Simulation summary

Calculations on Y<sub>5</sub>IrTe<sub>4</sub> (space group C2/m, #12) with DFT-r2SCAN (remark: the magnetic order is undecided) yield a net magnetic moment μ of 0.13 μB per atom.
Calculations on oP10-iron tetraboride with DFT-r2SCAN (remark: the magnetic order is undecided) yield a largest site-resolved magnetic moment of 0.13 Bohr magnetons, a saturation magnetization of 0.06 T, a spin polarization ratio at the Fermi energy (absolute value) of 58 % and a ferromagnetic stabilization energy relative to the lowest competing magnetic order of 2 meV per magnetic atom.